Computed values

## Cu₄Zr₃Pd (Im-3m, cubic)
PET-OMat-S (machine-learned potential) results
remark: doubtful: the cell and its end members may not have kept one structure
energy of mixing ΔE_mix (reference states: CuZr and CuPd, both in space group Pm-3m): 8.716 meV atom⁻¹